Compound  Symmetry  Functional  Result
tetragonal MoCrNi14  No. 123  r2SCAN meta-GGA  plasma frequency 3.15 eV; rms Fermi velocity 1.85 ×10⁵ m/s; resistivity times mean free path 11.9 ×10⁻¹⁶ Ω m²; lowest plasma frequency 2.30 eV; highest plasma frequency 3.49 eV; resistivity times mean free path along best axis 10.2 ×10⁻¹⁶ Ω m²
tetragonal Cu2AuAl  No. 123  r2SCAN meta-GGA  resistivity times mean free path along worst axis 7.93 ×10⁻¹⁶ Ω m²
PdAuZn  Cm  r2SCAN meta-GGA  mean Bader charge (Pd) -0.24 e; mean Bader charge (Au) -0.35 e; mean Bader charge (Zn) 0.59 e
tetragonal ZrAl3  -  r2SCAN meta-GGA  states at the Fermi level 0.24 per eV per atom
orthorhombic HfO2  No. 61  r2SCAN meta-GGA  electron effective mass 1.60 m_e
ScMg5In2  Amm2  r2SCAN meta-GGA  field gradient Vzz (Sc) 1.48 ×10²¹ V/m²; field gradient's asymmetry (Sc) 0.02; quadrupole coupling size (Sc) 7.88 MHz; highest NQR line (Sc) 1.69 MHz
tetragonal LaPt2Ge2  -  r2SCAN meta-GGA  unscreened plasma energy of free electrons 4.49 eV; least unscreened plasma energy over polarisations 2.21 eV; lowest plasmon 13.55 eV; plasmonic quality −ε1/ε2 at 633 nm 0.26; sunlight absorbed by an opaque piece 43 %; daylight through a 10 nm film 39 %
tetragonal MnFe4SiB2  No. 140  r2SCAN meta-GGA  elastic constant (C11) 347 GPa; elastic constant (C12) 135 GPa; elastic constant (C13) 139 GPa; elastic constant (C33) 341 GPa; elastic constant (C44) 159 GPa; elastic constant (C66) 123 GPa
rhombohedral YSc2ZrN4  No. 160  r2SCAN meta-GGA  volume 12.3 Å³/atom
Zr2ZnAs  Amm2  r2SCAN meta-GGA  interband ε2 (0.5 eV) 42; interband ε2 (0.75 eV) 23; interband ε2 (1 eV) 18; interband ε2 (1.25 eV) 18; interband ε2 (1.5 eV) 21; interband ε2 (2 eV) 15
rhombohedral Sc2Ru3Zn  No. 166  r2SCAN meta-GGA  shear modulus 50.9 GPa; Young's modulus 138 GPa; Poisson ratio 0.36; density 7.82 g/cm³; hydrostatic bulk modulus 163 GPa; universal anisotropy index 0.94
trigonal Ca3Cu2Ge2P4  No. 164  r²SCAN+rVV10  elastic constant (C11) 145 GPa; elastic constant (C12) 48.2 GPa; elastic constant (C13) 22.4 GPa; elastic constant (C33) 74.6 GPa; elastic constant (C44) 5.5 GPa; elastic constant (C14) -2.9 GPa
MgH4C4O6  C2/c  r2SCAN meta-GGA  electron mass (at 8° from [10−1]) 2.2 m_e; electron mass (along b) 4.4 m_e; electron mass (at 21° from the normal to the bc plane) 11 m_e
C6H8MnO4S2  P21212  r²SCAN+rVV10 shifted to the HSE06 gap  refractive index at 589 nm (along a) 1.72; refractive index at 589 nm (along b) 1.83; refractive index at 589 nm (along c) 1.73
Sr7ZrSi6O21  R-3  r2SCAN meta-GGA  nearest neighbours (Si–O) 1.60 Å; nearest neighbours (Zr–O) 2.08 Å; nearest neighbours (Sr–O) 2.43 Å
L12 NbRu3  -  r2SCAN meta-GGA  wavelength (dip in reflectance) 610 nm; reflectance (dip in reflectance) 57 %